r²SCAN run on CaMg₆Y (P6̄m2, hexagonal) finished: electron-phonon resistivity at 300 K = 21 uOhm cm
PBEsol run on ZnAl₃ (Cmmm, orthorhombic) finished: electron-phonon resistivity at 300 K = 4 uOhm cm
PBEsol run on HfZrN₂ (P6₃/mmc, hexagonal) finished: electron-phonon resistivity at 300 K = 23 uOhm cm
PBEsol run on Ir₂Rh (Immm, orthorhombic) finished: electron-phonon resistivity at 300 K = 6 uOhm cm
PBEsol run on SrZrCu₂Zn₂ (P3̄m1, trigonal), lattice parameters set to SrZrPt₂Zn₂ values finished: electron-phonon resistivity at 300 K = 33 uOhm cm
r²SCAN run on TiMoNiAl (F-43m) (remark: doubtful) finished: electron-phonon resistivity at 300 K = 64 uOhm cm
r²SCAN run on Ag3Sn (I4/mmm) finished: electron-phonon resistivity at 300 K = 10 uOhm cm [lab value: Ag3Sn (Cu3Ti type (oP8), Pmmn): resistivity = 12.5 μΩ cm]
PBEsol run on ScTaTi₂P₂ (I4mm, tetragonal) finished: electron-phonon resistivity at 300 K = 31 uOhm cm
PBEsol run on Mg₆InSn (P6̄m2, hexagonal) finished: electron-phonon resistivity at 300 K = 14 uOhm cm
r²SCAN run on NbRuMo₂ (Imm2, orthorhombic) finished: electron-phonon resistivity at 300 K = 29 uOhm cm
PBEsol run on Ba2Mg3Si (R-3m) finished: electron-phonon resistivity at 300 K = 54 uOhm cm
r²SCAN run on Hf₄GaC₂Se (P6̄m2, hexagonal) finished: electron-phonon resistivity at 300 K = 19 uOhm cm
r²SCAN run on Zr2TiC3 (Immm) finished: electron-phonon resistivity at 300 K = 22 uOhm cm
r²SCAN run on YTiB₄ (Pmma, orthorhombic), 2:2 superlattice finished: electron-phonon resistivity at 300 K = 22 uOhm cm
PBEsol run on TaNbMo₃ (R3m, rhombohedral) finished: electron-phonon resistivity at 300 K = 6 uOhm cm
r²SCAN run on GaAlNAs (P222₁, orthorhombic) (remark: doubtful) finished: electron-phonon resistivity at 300 K = 80 uOhm cm